Q: What does r²SCAN give for Ra₂TeH₂ (space group I4/mmm, tetragonal)?
A: The incompressibility is 30 GPa.

Q: What does GGA-PBEsol give for Ba₆Pt₂Au (space group P3̄1m, trigonal)?
A: The DOS near E_F (about ±0.4 eV) is 0.651 states/eV per atom.

Task: estimate the GGA-PBEsol result for LaAuGa6 (space group P4/mmm).
Answer: E_form -0.46 eV/atom

Task: estimate the PBEsol+SOC result for Ni3Sn-type UPt₃ (remark: doubtful).
Answer: DOS near E_F (about ±0.2 eV) 1.746 states/eV per atom, largest on-site spin moment 0.862 μ_B and largest orbital moment magnitude on any atom 1.367 μ_B
Measurements on it find an ordered moment of 0.02 μB (for U, neutron diffraction).

Q: What does r²SCAN give for a substitutional platinum impurity at the indium site in rock salt InP (space group Fm3̄m, cubic) (1 of 16 replaced)?
A: The energy of substitution is -0.71 eV.

Q: What does r²SCAN give for a substitutional nickel impurity at the palladium site (site 2 of 2) in YPd₄P₂ (space group C2/m, monoclinic) (1 of 16 replaced)?
A: The DOS near E_F (about ±0.4 eV) is 0.379 states/eV per atom.

Task: estimate the r2SCAN+D3(BJ)-ATM result for a substitutional carbon impurity at the nitrogen site (next to 2 Mg and 2 Ta) in MgTa₂N₄ (space group Cmcm, orthorhombic) (1 of 24 replaced).
Answer: total spin moment per cell 1 μ_B and largest on-site spin moment 0.455 μ_B

Q: What does r2SCAN-L give for SnGe4 (space group C2/m) (remark: doubtful)?
A: The DOS near E_F (about ±0.4 eV) is 0.114 states/eV per atom.